1. Ra2NbMoO6 in No. 225: HSE06 computed band gap Eg 1.4 eV
2. InGeTe in No. 166: HSE06 computed band gap Eg 0.0 eV
3. Cs2Sr(SeO3)2 in R-3m: HSE06 computed band gap Eg 5.7 eV
4. cesium plutonyl chloride in No. 12: r2SCAN+U computed band gap Eg 1.8 eV